DFT results

According to r²SCAN, Rb₂K₂HgP₂ in R3̄m, No. 166 has an E_form of -0.47 eV/atom.
At the SevenNet-0 (machine-learned potential) level, CuInSbO4 in Imma shows an E_form of -1.07 eV/atom.
At the PET-OMat-S (machine-learned potential) level, Ir₂Pt₃ in R3̄m, No. 166 shows an E_form of 0.01 eV/atom.
At the PBEsol level, BaNaBiS₃ in P2₁/m, No. 11 shows an E_form of -1.10 eV/atom.
At the r²SCAN level, Y3Ni3Mg2N2 in R-3m shows an E_form of -0.40 eV/atom.
At the HSE06 level, GaNCl in C2/m (remark: doubtful: it includes the strain energy of another functional's geometry) shows an E_form of -0.44 eV/atom.
At the HSE06 level, ZrAu₈ in I4/mmm, No. 139 (remark: doubtful: it includes the strain energy of another functional's geometry) shows an E_form of -0.16 eV/atom.
At the PET-OMAD-S (machine-learned potential) level, CaK₂Se₂ in P3̄m1, No. 164 shows an E_form of -1.34 eV/atom.
At the PET-OMat-S (machine-learned potential) level, Ir₆Cu₃AlIn₂ in C2/m, No. 12 shows an E_form of 0.00 eV/atom.
According to HSE06, Mo₃Pd₂ in I4/mmm, No. 139 (remark: doubtful: it includes the strain energy of another functional's geometry) has an E_form of 0.08 eV/atom.
According to PET-OMat-S (machine-learned potential), Sr₂AgGa in R3m, No. 160 has an E_form of -0.30 eV/atom.
According to optB88-vdW, Sr₂CoO₂Cl₂ in I4/mmm, No. 139 (remark: doubtful: it includes the strain energy of another functional's geometry) has an E_form of -2.52 eV/atom.
At the MACE-MPA-0 (machine-learned potential) level, SrY₂S₃ in P3̄m1, No. 164 (P3m1 ordering, 33% unlike pairs) shows an E_form of -2.04 eV/atom.
According to rMS-RPBEl, Zr₄Cr₃C₂N₅ in R3m, No. 160 (remark: doubtful: it includes the strain energy of another functional's geometry) has an E_form of -0.88 eV/atom.
At the r²SCAN level, La2Ir4GaSn3 in P-4m2 shows an E_form of -0.69 eV/atom.
According to optB86b-vdW, La₃YAu₄Ge₄ in C2/m, No. 12 (remark: doubtful: it includes the strain energy of another functional's geometry) has an E_form of -0.88 eV/atom.